First-principles data

* amorphous In-Zn oxide (In:Zn = 5:1), O atom (bonded to 4 In; 2.71 Å from the defect) at an O vacancy holding two H (charge 0; as two H on metals; the missing O was bonded to 3 In; nearest metals In at 1.8 Å, In at 2.3 Å, In at 2.4 Å, In at 3.1 Å and In at 3.3 Å): LAK on r²SCAN geometries (remark: such values missed their lab check; a learned potential made the glass) C_Q(¹⁷O) 2.39 MHz
* amorphous Ga-Zn oxide (Ga:Zn = 5:1), O atom (neighbours Ga at 1.90 Å (which has 4 O), Ga at 1.94 Å (4 O), Zn at 2.00 Å (4 O), Zn at 2.22 Å (4 O); 2.38 Å from the defect) at an O vacancy with one H 2.4 Å away (charge -1; as H on metal; the missing O was bonded to 3 Ga; the metals nearest to the vacant site are Ga at 1.5 Å, Ga at 1.7 Å, Ga at 2.1 Å, Ga at 3.1 Å and Zn at 3.4 Å): r2SCAN meta-GGA (remark: such values missed their lab check; a learned potential made the glass; metals trap two of the electrons) C_Q(¹⁷O) 3.69 MHz, EFG asymmetry parameter η 0.54
* a-InGaO (In:Ga = 3:1), O atom (bonded to 4 Ga at 1.88 to 2.28 Å), defect-free, melt-quenched sample 6: LAK on r²SCAN geometries (remark: such values missed their lab check; a learned potential made the glass) C_Q(¹⁷O) 1.28 MHz
* In-Ga-Zn oxide (amorphous, 2:3:1 metal atomic ratio), O atom (bonded to 2 Ga and 1 Zn at 1.82 to 2.02 Å), defect-free, melt-quenched sample 7: r²SCAN with semicore states (remark: such values missed their lab check; a learned potential made the glass) C_Q(¹⁷O) 5.99 MHz
* In-Ga-Zn oxide (amorphous, 3:2:1 metal atomic ratio), O atom (bonded to 4 In; 3.11 Å from the defect) at interstitial H (charge -1; as H on metal; nearest metals Zn at 1.8 Å, In at 1.9 Å, Ga at 2.6 Å, Ga at 3.0 Å and In at 3.0 Å): LAK on r²SCAN geometries (remark: such values missed their lab check; a learned potential made the glass; usually not the lowest form at this charge) C_Q(¹⁷O) 2.34 MHz
* a-GaZnO (Ga:Zn = 1:2), O atom (bonded to 4 Zn; 3.53 Å from the defect) at an O vacancy (charge 0; the missing O was bonded to 1 Ga and 2 Zn; nearest metals Zn at 1.3 Å, Ga at 1.6 Å, Zn at 2.2 Å, Zn at 3.4 Å and Ga at 3.4 Å): LAK on r²SCAN geometries (remark: such values missed their lab check; a learned potential made the glass) C_Q(¹⁷O) 1.16 MHz
* In-Ga-Zn oxide (amorphous, 1:4:1 metal atomic ratio), O atom (bonded to 3 Ga; 1.65 Å from the defect) at an O vacancy (charge +2; the missing O was bonded to 2 Ga and 1 Zn; nearest metals Ga at 1.6 Å, Ga at 2.4 Å, Zn at 2.7 Å, Ga at 3.0 Å and Ga at 3.5 Å): LAK on r²SCAN geometries (remark: such values missed their lab check; a learned potential made the glass; includes a lasting rearrangement of the glass) C_Q(¹⁷O) 5.99 MHz
* amorphous Ga-Zn oxide (Ga:Zn = 1:1), O atom (bonded to 2 Ga and 1 Zn at 1.84 to 2.02 Å), defect-free, quenched sample 5: r²SCAN with semicore states (remark: such values missed their lab check; a learned potential made the glass) C_Q(¹⁷O) 5.42 MHz
* a-InZnO (In:Zn = 2:1), O atom (bonded to 2 In and 2 Zn at 1.95 to 2.26 Å), defect-free, melt-quenched sample 3: LAK on r²SCAN geometries (remark: such values missed their lab check; a learned potential made the glass; the sign means little, as η is near 1) C_Q(¹⁷O) 2.69 MHz
* amorphous Ga-Zn oxide (Ga:Zn = 1:5), O atom (bonded to 2 Ga and 1 Zn; 3.69 Å from the defect) at interstitial H (charge -1; as H on metal; nearest metals Zn at 1.8 Å, Zn at 1.8 Å, Zn at 2.6 Å, Zn at 2.8 Å and Zn at 2.8 Å): r2SCAN meta-GGA (remark: such values missed their lab check; a learned potential made the glass; usually not the lowest form at this charge; the sign means little, as η is near 1) C_Q(¹⁷O) 5.19 MHz, EFG asymmetry parameter η 0.91
* a-InGaO (In:Ga = 1:2), O atom (neighbours Ga at 1.86 Å (which has 4 O), Ga at 1.88 Å (4 O), In at 2.10 Å (6 O); 2.23 Å from the defect) at an O vacancy (charge 0; the missing O was bonded to 3 In and 1 Ga; nearest metals In at 1.7 Å, Ga at 2.1 Å, In at 2.3 Å, In at 2.4 Å and Ga at 3.0 Å): r2SCAN meta-GGA (remark: such values missed their lab check; a learned potential made the glass) C_Q(¹⁷O) 4.49 MHz, EFG asymmetry parameter η 0.17
* a-InZnO (In:Zn = 1:2), O atom (bonded to 2 In and 2 Zn; 2.90 Å from the defect) at an O vacancy holding one H (charge -1; as H on metal; the missing O was bonded to 1 In and 3 Zn; nearest metals Zn at 1.9 Å, Zn at 2.1 Å, In at 2.3 Å, Zn at 2.4 Å and Zn at 2.8 Å): LAK on r²SCAN geometries (remark: such values missed their lab check; a learned potential made the glass; it may ionize in a larger cell; metals trap two of the electrons, and in HSE06 such forms are almost never as stable as charge +1) C_Q(¹⁷O) 2.34 MHz
* In-Ga-Zn oxide (amorphous, 4:1:1 metal atomic ratio), O atom (bonded to 3 In and 1 Zn; to 3 In without the defect; 3.19 Å from the defect) at an O vacancy (charge +2; the missing O was bonded to 3 In; nearest metals In at 2.3 Å, In at 2.5 Å, In at 2.8 Å, In at 3.0 Å and In at 3.1 Å): r2SCAN meta-GGA (remark: such values missed their lab check; a learned potential made the glass) C_Q(¹⁷O) 3.06 MHz, EFG asymmetry parameter η 0.27
* a-InGaZnO4 cooled at a rate of 3 × 10¹² K/s, O atom (bonded to 1 In, 1 Ga and 1 Zn; 3.43 Å from the defect) at an O vacancy holding one H (charge -1; as H on metal; the missing O was bonded to 2 Ga and 2 Zn; nearest metals Ga at 1.6 Å, Zn at 1.7 Å, Zn at 2.0 Å, Ga at 2.5 Å and Zn at 3.4 Å): r2SCAN meta-GGA (remark: such values missed their lab check; a learned potential made the glass; it may ionize in a larger cell; metals trap two of the electrons, and in HSE06 such forms are almost never as stable as charge +1) C_Q(¹⁷O) 5.50 MHz, EFG asymmetry parameter η 0.30
* In-Ga-Zn oxide (amorphous, 2:1:1 metal atomic ratio), O atom (bonded to 2 In and 1 Ga; 2.51 Å from the defect) at an O vacancy holding two H (charge 0; as two H on metals; the missing O was bonded to 1 In, 2 Ga and 1 Zn; nearest metals Ga at 1.7 Å, Zn at 1.8 Å, In at 2.2 Å, Ga at 3.1 Å and In at 3.7 Å): LAK on r²SCAN geometries (remark: such values missed their lab check; a learned potential made the glass; the sign means little, as η is near 1) C_Q(¹⁷O) -4.20 MHz
* a-InGaO (In:Ga = 1:5), O atom (bonded to 1 In and 2 Ga; 2.94 Å from the defect) at an O vacancy holding one H (charge +1; as H on metal; the missing O was bonded to 1 In and 2 Ga; nearest metals Ga at 1.6 Å, Ga at 2.0 Å, In at 2.5 Å, Ga at 3.3 Å and Ga at 3.6 Å): r2SCAN meta-GGA (remark: such values missed their lab check; a learned potential made the glass) C_Q(¹⁷O) 5.37 MHz, EFG asymmetry parameter η 0.41